Computed values

At the r2SCAN + one-dimensional multiphonon theory with HSE06 coupling level, copper at the titanium position in rutile TiO2 (net spin moment: 2 μB for charge -1, 1 μB for charge -2) (remark: depends on the cell's size; the host also self-traps holes; from an extrapolated curve; other routes probably dominate; such values missed their lab check badly, and real capture can be far faster) shows a direct multiphonon capture cross-section at 300 K (hole capture at charge -2) of 4.5e-18 cm².